HSE06 hybrid DFT gives V_OH defect (one H inside an O vacancy) in a-In-Ga-Zn-O with In:Ga:Zn = 3:1:2 (mean of 3 sites with 3 In + 1 Zn neighbors, E_F = E_CBM, relative to ½O₂ and ½H₂) (remark: a learned potential made the glass; not checked against measurements) a defect formation energy E^f[X^q] for q = +1 of 2.46 eV. r2SCAN with HSE06 band edges predicts that the point defect Pᵢ in hafnon (HfSiO₄) (remark: a lower state may be missing; a further charge may be stable) has a max. stable charge state q of 5 e.